Task: estimate the WC result for orthorhombic FeCu5 in No. 65.
Answer: calculated electronic band gap 0.00 eV

Q: What does HSE06 give for trigonal BiNa2RbCs3As in No. 156?
A: The calculated electronic band gap is 0.55 eV.